First-principles data

At the DFT-HSE06 level, Ra2MgTeO6 (P63mc) shows a theoretical direct band gap of 4.38 eV.
Experiment gives ScBO3 (R-3c) a density of 3.47 g/cm³ (calcite, X-ray). At the DFT-HSE06 level, calcite-type scandium borate (R-3c, rhombohedral) shows a theoretical direct band gap of 6.29 eV, a ρ_calc of 3.44 g/cm³ and a signed distance to the hull of all other phases (positive above) of -20 meV per atom.